Calculated properties

antiperovskite La₃InO, spin-orbit: if heavy / r²SCAN / logarithmic moment ω_log of the Eliashberg spectral function at the r2SCAN level, after any spin-orbit correction 13.2 meV / electron–phonon coupling constant times mean square phonon energy (r2SCAN, including any spin–orbit correction) 104 meV²